[rev-vdW-DF2] reaction of adsorbed NH2 with adsorbed O to form adsorbed NH and adsorbed OH on the Si-terminated (112) surface of MoSi2 in the tetragonal structure (remark: a much lower path may exist): dTS(N-H), breaking bond = 1.25 Å, r(H···O) of the newly forming bond in the transition structure = 1.30 Å, ν‡ (magnitude of the imaginary frequency, fixed slab) = 1056 cm⁻¹, q_Bader(ads) at the TS = -2.22 e, ZPE correction to the forward barrier = -0.10 eV
[rev-vdW-DF2] Hf(NH)Cl(ads) → HfNCl(ads) + H(ads) on HfN(100) with mixed Hf/N termination (remark: the program warned about an electronic state; the barrier may be too low, as DFT didn't follow the whole path): dTS(N-H), breaking bond = 1.49 Å, ν‡ (magnitude of the imaginary frequency, fixed slab) = 1247 cm⁻¹, q_Bader(ads) at the TS = -0.80 e, ZPE correction to the forward barrier = -0.12 eV
[rev-vdW-DF2] NH3(ads) → NH2(ads) + H(ads) on CoSi2(110) with mixed Co/Si termination: dTS(N-H), breaking bond = 1.35 Å, ν‡ (magnitude of the imaginary frequency, fixed slab) = 1204 cm⁻¹, q_Bader(ads) at the TS = -0.38 e, ZPE correction to the forward barrier = -0.19 eV
[rev-vdW-DF2] decomposition of adsorbed Ta(NH2)F2 to adsorbed Ta(NH)F2 and adsorbed H on the nitrogen-terminated (10-11) face of ε-TaN: dTS(N-H), breaking bond = 1.36 Å, ν‡ (magnitude of the imaginary frequency, fixed slab) = 1521 cm⁻¹, q_Bader(ads) at the TS = 0.06 e, ZPE correction to the forward barrier = -0.17 eV
[rev-vdW-DF2] surface decomposition of CH3NH2* to CH3NH* + H* on the Si termination of Mo3Si(110): dTS(N-H), breaking bond = 1.55 Å, ν‡ (magnitude of the imaginary frequency, fixed slab) = 1279 cm⁻¹, q_Bader(ads) at the TS = -0.58 e, ZPE correction to the forward barrier = -0.27 eV
[rev-vdW-DF2] dissociation of adsorbed NH3 into NH2* and H* on Al-terminated θ-CuAl2(001): dTS(N-H), breaking bond = 1.56 Å, ν‡ (magnitude of the imaginary frequency, fixed slab) = 1203 cm⁻¹, q_Bader(ads) at the TS = -1.15 e, ZPE correction to the forward barrier = -0.23 eV
[rev-vdW-DF2] CH2NHC* -> CH2NC* + H* on δ-Ni2Si(100) with Ni termination, in the b < a < c setting: dTS(N-H), breaking bond = 1.48 Å, ν‡ (magnitude of the imaginary frequency, fixed slab) = 1002 cm⁻¹, q_Bader(ads) at the TS = -0.58 e, ZPE correction to the forward barrier = -0.22 eV
[rev-vdW-DF2] the reaction MoO2(NH)Br* → MoO2NBr* + H* on Mo/N-terminated β-Mo2N(001): dTS(N-H), breaking bond = 1.50 Å, ν‡ (magnitude of the imaginary frequency, fixed slab) = 1390 cm⁻¹, q_Bader(ads) at the TS = -1.94 e, ZPE correction to the forward barrier = -0.18 eV
[rev-vdW-DF2] NH2N* → NHN* + H* on Ir(111): dTS(N-H), breaking bond = 1.48 Å, ν‡ (magnitude of the imaginary frequency, fixed slab) = 866 cm⁻¹, q_Bader(ads) at the TS = -0.09 e, ZPE correction to the forward barrier = -0.22 eV
[rev-vdW-DF2] NH3* + F* -> NH2* + HF* step on the Ru/Si-terminated CsCl-type RuSi(110) slab: dTS(N-H), breaking bond = 1.83 Å, r(H···F) of the newly forming bond in the transition structure = 0.96 Å, ν‡ (magnitude of the imaginary frequency, fixed slab) = 98 cm⁻¹, q_Bader(ads) at the TS = -0.75 e, ZPE correction to the forward barrier = -0.08 eV
[rev-vdW-DF2] conversion of adsorbed Ti(NH2)Cl4 to adsorbed Ti(HCl)(NH)Cl3 on the N/Ti-terminated TiN(100) surface: dTS(N-H), breaking bond = 2.15 Å, r(Cl···H) of the newly forming bond in the transition structure = 1.31 Å, ν‡ (magnitude of the imaginary frequency, fixed slab) = 143 cm⁻¹, q_Bader(ads) at the TS = -1.11 e, ZPE correction to the forward barrier = -0.17 eV
[rev-vdW-DF2] the reaction NH3* + O* → NH2* + OH* on Si-terminated TaSi2(10-12) (remark: the barrier may be too low, as DFT didn't follow the whole path): dTS(N-H), breaking bond = 1.36 Å, r(H···O) of the newly forming bond in the transition structure = 1.18 Å, ν‡ (magnitude of the imaginary frequency, fixed slab) = 771 cm⁻¹, q_Bader(ads) at the TS = -1.51 e, ZPE correction to the forward barrier = -0.13 eV
[rev-vdW-DF2] hydrogen transfer from adsorbed CHNH2 to the Si-terminated HfSi(210) surface (b < c < a setting) to form adsorbed CHNH: dTS(N-H), breaking bond = 1.54 Å, ν‡ (magnitude of the imaginary frequency, fixed slab) = 1147 cm⁻¹, q_Bader(ads) at the TS = -1.41 e, ZPE correction to the forward barrier = -0.21 eV
[rev-vdW-DF2] reaction HiPr-amd* → iPr-amd* + H* on Co/Si-terminated CoSi(100), HiPr-amd: N,N'-diisopropylacetamidine, iPr-amd: N,N'-diisopropylacetamidinate: dTS(N-H), breaking bond = 1.36 Å, ν‡ (magnitude of the imaginary frequency, fixed slab) = 986 cm⁻¹, q_Bader(ads) at the TS = -0.43 e, ZPE correction to the forward barrier = -0.11 eV
[rev-vdW-DF2] the reaction CH3C(N)NH* → CH3C(N)N* + H* on Co(0001): dTS(N-H), breaking bond = 1.43 Å, ν‡ (magnitude of the imaginary frequency, fixed slab) = 1090 cm⁻¹, q_Bader(ads) at the TS = -1.12 e, ZPE correction to the forward barrier = -0.19 eV
[rev-vdW-DF2] NH* dissociation to H* and N* on the Al/Ir-terminated IrAl(110) surface: dTS(N-H), breaking bond = 1.52 Å, ν‡ (magnitude of the imaginary frequency, fixed slab) = 1158 cm⁻¹, q_Bader(ads) at the TS = -1.43 e, ZPE correction to the forward barrier = -0.16 eV